Calculated properties

Compound, Space group, Case, Method, Result
MnFeCo2, I-4m2, "Ni substitutional on Co (Ni(Co)) (site 2 of 2), 25% Ni-doped", MVS, mean density of states in a window of roughly ±0.4 eV centred on E_F 0.869 states/eV per atom; spin polarisation of the electronic states near the Fermi level -67.23 %; total spin moment per cell 18.23 μ_B; maximum spin magnetic moment on a single atom 3.374 μ_B
Ag5In, R32, "Cd substitutional on In (Cd(In)), 1 in every 4 substituted", TM, mean density of states in a window of roughly ±0.4 eV centred on E_F 0.262 states/eV per atom